Calculated properties

CuMgTiZn (F-43m, #216) (+3% biaxial strain in the (110) plane, other dimensions held) was studied in GGA-PBEsol, where its frequency of the lowest Γ-point optical mode (negative values denote imaginary frequencies) equals 100.3 1/cm. monoclinic Ba5Te3SSe (Cm) was studied in GGA-PBEsol, where its frequency of the lowest Γ-point optical mode (negative values denote imaginary frequencies) equals 45.63 1/cm. monoclinic Ag<sub>2</sub>CO<sub>3</sub> (at 2.5 GPa) was studied in r²SCAN, where its frequency of the lowest Γ-point optical mode (negative values denote imaginary frequencies) equals 17.82 1/cm. V5Ga (Cmmm) (on the lattice of V5Si) was studied in HSE, where its frequency of the lowest Γ-point optical mode (negative values denote imaginary frequencies) equals 144.4 1/cm. NH4At (Imm2) (+1% biaxial strain in the (001) plane) was studied in GGA-PBEsol (remark: doubtful: two programs disagree under PBEsol), where its frequency of the lowest Γ-point optical mode (negative values denote imaginary frequencies) equals -78.76 1/cm. AlB2N3 (Cm) was studied in r2SCAN+rVV10, where its frequency of the lowest Γ-point optical mode (negative values denote imaginary frequencies) equals 158.8 1/cm, its κ<sub>l</sub>,avg (300 K) equals 186.3 W m⁻¹ K⁻¹ and its orientation-averaged phonon thermal conductivity at 300 K for isotopically pure material equals 195.0 W m⁻¹ K⁻¹. Within DFT-LDA, PbSe<sub>2</sub> (Pa-3, #205) (+1.2% biaxial strain in the (111) plane) is found to have a frequency of the lowest Γ-point optical mode (negative values denote imaginary frequencies) of 18.32 1/cm. Within r²SCAN, CoSi (Pnma, #62) (+1% uniaxial strain along [010], other dimensions held) is found to have a frequency of the lowest Γ-point optical mode (negative values denote imaginary frequencies) of 153.7 1/cm. Within r²SCAN, CoGe<sub>2</sub>IrLu (I-4m2, #119) (-0.75% biaxial strain in the (001) plane) is found to have a frequency of the lowest Γ-point optical mode (negative values denote imaginary frequencies) of 93.82 1/cm. AlGaScZn<sub>2</sub> (Imm2, #44) was studied in r²SCAN, where its frequency of the lowest Γ-point optical mode (negative values denote imaginary frequencies) equals 99.31 1/cm. BiPb<sub>2</sub>SbSe<sub>5</sub> (Cm, #8) (on the lattice of Sn2BiSbSe5) was studied in PET-MAD-S 1.6 (machine-learned potential), where its frequency of the lowest Γ-point optical mode (negative values denote imaginary frequencies) equals -86.17 1/cm. Within HSE, PdRh<sub>2</sub>Zn<sub>3</sub> (P4/mmm, #123) is found to have a frequency of the lowest Γ-point optical mode (negative values denote imaginary frequencies) of 102.5 1/cm. Within HSE, WNi2 (Immm) (+1% biaxial strain in the (001) plane) is found to have a frequency of the lowest Γ-point optical mode (negative values denote imaginary frequencies) of 135.3 1/cm. Al<sub>4</sub>As<sub>3</sub>B<sub>2</sub>Sb<sub>3</sub> (P3m1, #156) was studied in GGA-PBEsol, where its frequency of the lowest Γ-point optical mode (negative values denote imaginary frequencies) equals 31.02 1/cm. Within r²SCAN, AlAu<sub>2</sub>CdGaS<sub>8</sub>Zn<sub>3</sub> (P1, #1) is found to have a frequency of the lowest Γ-point optical mode (negative values denote imaginary frequencies) of 30.22 1/cm, an orientationally averaged electronic relative permittivity ε<sub>r</sub>,∞ of 6.014 and a polarization-averaged long-wavelength refractive index of 2.452. Within MACE-MPA-0 (machine-learned potential), Al<sub>5</sub>As<sub>4</sub>In<sub>2</sub>Sb<sub>3</sub> (R3m, #160) (on the lattice of Ga2Al5As4Sb3) is found to have a frequency of the lowest Γ-point optical mode (negative values denote imaginary frequencies) of 22.21 1/cm. Within r²SCAN, Al<sub>3</sub>In<sub>3</sub>Mn<sub>2</sub>Ru<sub>4</sub> (I4/mmm, #139) is found to have a frequency of the lowest Γ-point optical mode (negative values denote imaginary frequencies) of 61.26 1/cm. Within GGA-PBEsol, As<sub>2</sub>PSb<sub>3</sub>Y<sub>6</sub> (C2/m, #12) is found to have a frequency of the lowest Γ-point optical mode (negative values denote imaginary frequencies) of 82.55 1/cm. MgMn<sub>4</sub>Nb (F-43m, #216) was studied in GGA-PBEsol, where its frequency of the lowest Γ-point optical mode (negative values denote imaginary frequencies) equals 156.8 1/cm. SiSn (Amm2, #38) was studied in PET-OMat-S (machine-learned potential), where its frequency of the lowest Γ-point optical mode (negative values denote imaginary frequencies) equals 26.48 1/cm. CdHgS<sub>3</sub>Zn (Cm, #8) was studied in r²SCAN, where its frequency of the lowest Γ-point optical mode (negative values denote imaginary frequencies) equals 33.12 1/cm, its κ<sub>l</sub>,avg (300 K) equals 2.246 W m⁻¹ K⁻¹ and its orientation-averaged phonon thermal conductivity at 300 K for isotopically pure material equals 2.274 W m⁻¹ K⁻¹. ScIn2BN4 (C2/m) was studied in r²SCAN, where its frequency of the lowest Γ-point optical mode (negative values denote imaginary frequencies) equals -661.2 1/cm. MgOY<sub>3</sub> (Pm-3m, #221) was studied in GGA-PBEsol, where its frequency of the lowest Γ-point optical mode (negative values denote imaginary frequencies) equals 128.5 1/cm, its electron-phonon coupling parameter equals 0.286 and its mean free path l<sub>e</sub> of conduction electrons at 300 K equals 6.605 nm. Within r²SCAN, Ce2N2S (P-3m1) (on the lattice of Ce2N2Se) is found to have a frequency of the lowest Γ-point optical mode (negative values denote imaginary frequencies) of 107.5 1/cm.